crystal  symmetry  functional  result
Ag5Zn5Ga2  C2/m  r2SCAN  unscreened Drude plasma energy 7.20 eV; lowest bare plasma energy over all polarisations 6.30 eV; lowest plasmon energy 10.38 eV; plasmonic figure of merit −ε′/ε″ at 633 nm 1.3; percentage of solar radiation absorbed by an opaque slab 19 %; light transmittance τv of a 10 nm layer 19 %
Ca2AgZn4Al3  P-4m2  r2SCAN  unscreened Drude plasma energy 6.09 eV; lowest bare plasma energy over all polarisations 5.78 eV; lowest plasmon energy 12.28 eV; plasmonic figure of merit −ε′/ε″ at 633 nm 0.87; percentage of solar radiation absorbed by an opaque slab 30 %; light transmittance τv of a 10 nm layer 36 %
Pd3CuSb  P21/m  r2SCAN  unscreened Drude plasma energy 4.38 eV; lowest bare plasma energy over all polarisations 3.75 eV; lowest plasmon energy 13.57 eV; plasmonic figure of merit −ε′/ε″ at 633 nm 0.36; percentage of solar radiation absorbed by an opaque slab 38 %; light transmittance τv of a 10 nm layer 28 %
YCu2Zn4  I4/mmm  r2SCAN  unscreened Drude plasma energy 5.40 eV; lowest bare plasma energy over all polarisations 5.07 eV; lowest plasmon energy 13.57 eV; plasmonic figure of merit −ε′/ε″ at 633 nm 0.21; percentage of solar radiation absorbed by an opaque slab 39 %; light transmittance τv of a 10 nm layer 25 %
Pd2ZrIn  Fm-3m  r2SCAN  unscreened Drude plasma energy 4.37 eV; lowest plasmon energy 12.41 eV; percentage of solar radiation absorbed by an opaque slab 46 %; light transmittance τv of a 10 nm layer 37 %; avg. Im ε_inter for λ from 800 to 2500 nm 31
BaYSi4  Pbam  r2SCAN  unscreened Drude plasma energy 2.44 eV; lowest bare plasma energy over all polarisations 2.25 eV; lowest plasmon energy 13.08 eV; plasmonic figure of merit −ε′/ε″ at 633 nm 0.30; percentage of solar radiation absorbed by an opaque slab 41 %; light transmittance τv of a 10 nm layer 33 %
MgPdAu  P63/mmc  r2SCAN  unscreened Drude plasma energy 7.04 eV; lowest bare plasma energy over all polarisations 6.08 eV; plasmonic figure of merit −ε′/ε″ at 633 nm 0.68; percentage of solar radiation absorbed by an opaque slab 27 %; light transmittance τv of a 10 nm layer 34 %; hyperbolic window width 0.00 eV
La2IrTe  R-3m  r²SCAN+rVV10  unscreened Drude plasma energy 3.65 eV; lowest bare plasma energy over all polarisations 3.52 eV; lowest plasmon energy 12.31 eV; percentage of solar radiation absorbed by an opaque slab 61 %; light transmittance τv of a 10 nm layer 36 %; hyperbolic window width 0.00 eV
Sc6GaS5  C2/m  r2SCAN  unscreened Drude plasma energy 4.29 eV; lowest bare plasma energy over all polarisations 4.20 eV; lowest plasmon energy 18.78 eV; percentage of solar radiation absorbed by an opaque slab 50 %; light transmittance τv of a 10 nm layer 39 %; hyperbolic window width 0.00 eV
Sc2Co3Al9  Cmcm  r2SCAN  unscreened Drude plasma energy 2.94 eV; lowest bare plasma energy over all polarisations 2.28 eV; lowest plasmon energy 17.00 eV; percentage of solar radiation absorbed by an opaque slab 48 %; light transmittance τv of a 10 nm layer 19 %; hyperbolic window width 0.00 eV
Ni6SnAs  P4/mmm  r2SCAN  unscreened Drude plasma energy 2.92 eV; lowest bare plasma energy over all polarisations 2.59 eV; lowest plasmon energy 17.61 eV; plasmonic figure of merit −ε′/ε″ at 633 nm 0.58; percentage of solar radiation absorbed by an opaque slab 37 %; light transmittance τv of a 10 nm layer 25 %
Sr2Ir3InSn4  P-4m2  r2SCAN  unscreened Drude plasma energy 4.17 eV; lowest bare plasma energy over all polarisations 2.70 eV; lowest plasmon energy 13.30 eV; plasmonic figure of merit −ε′/ε″ at 633 nm 0.13; percentage of solar radiation absorbed by an opaque slab 41 %; light transmittance τv of a 10 nm layer 33 %
CrNiRh2  Pmmm  r2SCAN  unscreened Drude plasma energy 5.10 eV; lowest bare plasma energy over all polarisations 4.46 eV; lowest plasmon energy 9.16 eV; plasmonic figure of merit −ε′/ε″ at 633 nm 0.52; percentage of solar radiation absorbed by an opaque slab 27 %; light transmittance τv of a 10 nm layer 15 %
La3Pt2Ga4  C2/m  r2SCAN  unscreened Drude plasma energy 3.06 eV; lowest bare plasma energy over all polarisations 2.07 eV; lowest plasmon energy 12.84 eV; plasmonic figure of merit −ε′/ε″ at 633 nm 0.24; percentage of solar radiation absorbed by an opaque slab 42 %; light transmittance τv of a 10 nm layer 30 %
VMnGa  P63/mmc  r2SCAN  unscreened Drude plasma energy 4.08 eV; lowest bare plasma energy over all polarisations 3.51 eV; lowest plasmon energy 17.51 eV; percentage of solar radiation absorbed by an opaque slab 47 %; light transmittance τv of a 10 nm layer 22 %; hyperbolic window width 0.00 eV
Zr4CuSnC2  P-6m2  r2SCAN  unscreened Drude plasma energy 3.43 eV; lowest bare plasma energy over all polarisations 2.29 eV; lowest plasmon energy 16.31 eV; percentage of solar radiation absorbed by an opaque slab 46 %; light transmittance τv of a 10 nm layer 27 %; hyperbolic window width 0.00 eV